Within HSE06 on r2SCAN geometries, an O atom (bonded to 4 In; 3.37 Å from the defect) at an O vacancy (charge 0; the missing O was bonded to 4 In; nearest metals In at 1.4 Å, In at 2.1 Å, In at 2.2 Å, In at 2.5 Å and In at 3.8 Å) in a-In–Ga–Zn–O with cation ratio In:Ga:Zn = 10:1:1 (remark: such values missed their lab check; a learned potential made the glass; it may ionize in a larger cell) is found to have a ¹⁷O C_Q of 2.23 MHz.